Computed values

crystal; theory; remark; IPE barrier Φe [eV]
epitaxial SrTiO3/Ge(100) heterojunction, with 0 added O atoms; r²SCAN with dielectric-dependent hybrid r²SCAN band edges; this method failed its lab check; 1.40